Simulation summary

Formula & Symmetry & System & Theory & Remark & Result \\
\hline
amorphous InGaZnO_x (In/Ga/Zn molar ratio 1/1/2) & - & O atom (neighbours Zn at 1.99 Å (which has 5 O), In at 2.15 Å (6 O), In at 2.16 Å (5 O); 3.19 Å from the defect) at an O vacancy with one H 3.6 Å away (charge 0; as H on metal; the missing O was bonded to 1 In, 1 Ga and 2 Zn; the metals nearest to the vacant site are In at 2.0 Å, In at 2.0 Å, Zn at 2.1 Å, Ga at 2.6 Å and Zn at 3.3 Å) & HSE06 on r2SCAN geometries & not checked against measurements; a learned potential made the glass; it may ionize in a larger cell; this form is never the stable one in HSE06 & ¹⁷O Fermi contact term -47.8 MHz; oxygen-17 principal hyperfine parameter A of smallest magnitude -40.5 MHz; intermediate-magnitude principal value of the ¹⁷O hyperfine tensor -40.6 MHz; largest-magnitude ¹⁷O A-tensor principal component -62.4 MHz \\
the reaction Ru(cymene)(chd)* → Ru(cyclo[CH2CHCHCHCHCH])(cymene)* + H* on Ru(0001) precovered with 7.5 O per nm² & - & 1.59 nm² cell, chd: 1,3-cyclohexadiene, cymene: p-cymene & rev-vdW-DF2 & this method missed its lab check on clean surfaces' barriers; it binds differently on the clean surface & difference in gas-referenced transition-state energy between the covered and clean surfaces (covered − clean) 0.31 eV \\
SiH3Cl adsorbed on Si-terminated CoSi2(111) precovered with 1.3 iPr-amd per nm² & - & 1.49 nm² cell, iPr-amd: N,N'-diisopropylacetamidinate & rev-vdW-DF2 & this method missed its lab check on clean surfaces; the clean surface's cell may differ in width & coverage-induced change in adsorption energy from the clean surface (positive if weaker) -0.09 eV \\
solid Fe2(C3H6Se2)(CO)6 (C3H6Se2 has SMILES [Se-]CCC[Se-]) & - & molecular crystal, space group P21, 2 formula units per primitive cell, an ordered model of a disordered crystal & PBE0-D4//rev-vdW-DF2 & the same calculation in rev-vdW-DF2 missed its lab check on differences between like compounds & static-lattice sublimation energy 102.4 kJ mol⁻¹; sublimation enthalpy ΔH$_{sub}$ at 298 K 97.7 kJ mol⁻¹; D4 London dispersion contribution to the sublimation energy (no vibrations) 112.2 kJ mol⁻¹ \\
alpha-Al$_{2}$O$_{3}$ & - & $\mathrm{Si_{Al}}$-$\mathrm{Hf_{Al}}$, charge +1, spin 1/2, about C3 symmetry, nucleus: Si with 3 O at 1.68 Å, part of the defect and with the most spin & HSE06 hybrid DFT & this charge is never the stable one; the isotropic part lacks core polarization & weakest principal silicon-29 hyperfine coupling -1287 MHz; ²⁹Si A-tensor principal component of second-largest magnitude -1287 MHz; largest-magnitude principal component of A(²⁹Si) -1433 MHz \\
gas-phase TS for protolytic formation of Ga(CH$_{3}$)I$_{2}$ from Ga(CH$_{3}$)$_{2}$I and HI with release of CH$_{4}$ & - & singlet-state reaction & ωB97X-D3(BJ) & - & length of the breaking Ga–C bond 2.08 angstrom; Mayer bond order (MBO) of the Ga–C bond being broken 0.77; length of the breaking H–I bond 1.80 angstrom; Mayer bond order (MBO) of the H–I bond being broken 0.60; length of the forming Ga–I bond 2.82 angstrom; Mayer bond order of the forming Ga-I bond 0.42 \\
hydroxylated bixbyite-type In$_{2}$O$_{3}$(111) (3.4 bridging OH nm⁻²) & - & band of the rock of CH3 bonded to Si (mixed with the antisymmetric Si-C stretch of CH3 bonded to Si; the 3rd highest in wavenumber of 3 such; 2 modes per cell) at the reacting site after the step O-H* + SiMe3(NMe2) → O-SiMe3* + HNMe2, slab model with a cell area of 1.8 nm² & rev-vdW-DF2 & not checked against measurements; the product may have lower forms & out-of-plane IR intensity per cell 0.6 km/mol \\
HfSiO4 & I41/amd & B on Si's site next to Y on Hf's site, in its lowest form at each charge & r2SCAN meta-GGA & not checked against measurements & relaxation volume in charge state -1 with the Fermi level at the valence band maximum 2.7 Å3; V$_{rel}$ (q = -1, E$_{F}$ = CBM) -1.3 Å3 \\